tetragonal HgBeTe2 [I-42d, tetragonal] / r2SCAN+rVV10 / net magnetic moment μ: 0.00 μB/atom